gaseous SiF2ClI, name: chlorodifluoroiodosilane | ωB97M-V//ωB97X-D3(BJ) | I 5p contribution to the orbital from which the electron is removed in vertical ionisation 91 % | Cl 3p contribution to the orbital from which the electron is removed in vertical ionisation 6 % | rms radius of the orbital vacated by ionization without geometry relaxation 1.7 Å
gaseous RuI(CO)3, name: tricarbonyliodoruthenium | ωB97M-V//ωB97X-D3(BJ) | I 5p contribution to the orbital from which the electron is removed in vertical ionisation 75 % | Ru 4d contribution to the orbital from which the electron is removed in vertical ionisation 16 % | C 2p contribution to the orbital from which the electron is removed in vertical ionisation 5 % | rms radius of the orbital vacated by ionization without geometry relaxation 2.1 Å
gaseous SiMe2I2, name: diiododimethylsilane | ωB97M-V//ωB97X-D3(BJ) | I 5p contribution to the orbital from which the electron is removed in vertical ionisation 99 % | rms radius of the orbital vacated by ionization without geometry relaxation 2.5 Å
gaseous SiMeI3, name: triiodo(methyl)silane | ωB97M-V//ωB97X-D3(BJ) | I 5p contribution to the orbital from which the electron is removed in vertical ionisation 100 % | rms radius of the orbital vacated by ionization without geometry relaxation 2.7 Å
gaseous MgClI, name: chloroiodomagnesium | ωB97M-V//ωB97X-D3(BJ) | I 5p contribution to the orbital from which the electron is removed in vertical ionisation 98 % | rms radius of the orbital vacated by ionization without geometry relaxation 1.5 Å
gaseous InFI2, name: fluorodiiodoindium | ωB97M-V//ωB97X-D3(BJ) | I 5p contribution to the orbital from which the electron is removed in vertical ionisation 98 % | rms radius of the orbital vacated by ionization without geometry relaxation 1.9 Å
gaseous TiI4, name: titanium tetraiodide | ωB97M-V//ωB97X-D3(BJ) | I 5p contribution to the orbital from which the electron is removed in vertical ionisation 100 % | rms radius of the orbital vacated by ionization without geometry relaxation 2.8 Å
gaseous BHI2, name: diiodoborane | ωB97M-V//ωB97X-D3(BJ) | I 5p contribution to the orbital from which the electron is removed in vertical ionisation 99 % | rms radius of the orbital vacated by ionization without geometry relaxation 2.2 Å
gaseous YCl2I, name: dichloroiodoyttrium | ωB97M-V//ωB97X-D3(BJ) | I 5p contribution to the orbital from which the electron is removed in vertical ionisation 91 % | Y 4d contribution to the orbital from which the electron is removed in vertical ionisation 4 % | rms radius of the orbital vacated by ionization without geometry relaxation 1.7 Å
gaseous SnH3I, name: trihydridoiodotin | ωB97M-V//ωB97X-D3(BJ) | I 5p contribution to the orbital from which the electron is removed in vertical ionisation 93 % | H 1s contribution to the orbital from which the electron is removed in vertical ionisation 6 % | rms radius of the orbital vacated by ionization without geometry relaxation 1.7 Å
gaseous NI3, name: nitrogen triiodide | ωB97M-V//ωB97X-D3(BJ) | I 5p contribution to the orbital from which the electron is removed in vertical ionisation 58 % | N 2p contribution to the orbital from which the electron is removed in vertical ionisation 36 % | N 2s contribution to the orbital from which the electron is removed in vertical ionisation 5 % | rms radius of the orbital vacated by ionization without geometry relaxation 2.1 Å
gaseous PtI3, name: platinum triiodide | ωB97M-V//ωB97X-D3(BJ) | I 5p contribution to the orbital from which the electron is removed in vertical ionisation 76 % | Pt 5d contribution to the orbital from which the electron is removed in vertical ionisation 24 % | rms radius of the orbital vacated by ionization without geometry relaxation 2.1 Å
gaseous WI6, name: tungsten hexaiodide | ωB97M-V//ωB97X-D3(BJ) | I 5p contribution to the orbital from which the electron is removed in vertical ionisation 100 % | rms radius of the orbital vacated by ionization without geometry relaxation 2.6 Å
gaseous SnHI, name: hydridoiodotin | ωB97M-V//ωB97X-D3(BJ) | I 5p contribution to the orbital from which the electron is removed in vertical ionisation 44 % | Sn 5p contribution to the orbital from which the electron is removed in vertical ionisation 26 % | Sn 5s contribution to the orbital from which the electron is removed in vertical ionisation 15 % | H 1s contribution to the orbital from which the electron is removed in vertical ionisation 14 % | rms radius of the orbital vacated by ionization without geometry relaxation 2.2 Å
gaseous IrO2I, name: iododioxoiridium | ωB97M-V//ωB97X-D3(BJ) | I 5p contribution to the orbital from which the electron is removed in vertical ionisation 78 % | Ir 5d contribution to the orbital from which the electron is removed in vertical ionisation 16 % | O 2p contribution to the orbital from which the electron is removed in vertical ionisation 5 % | rms radius of the orbital vacated by ionization without geometry relaxation 1.8 Å
gaseous GeI3, name: triiodogermyl radical | ωB97M-V//ωB97X-D3(BJ) | I 5p contribution to the orbital from which the electron is removed in vertical ionisation 56 % | Ge 4p contribution to the orbital from which the electron is removed in vertical ionisation 24 % | Ge 4s contribution to the orbital from which the electron is removed in vertical ionisation 17 % | rms radius of the orbital vacated by ionization without geometry relaxation 2.4 Å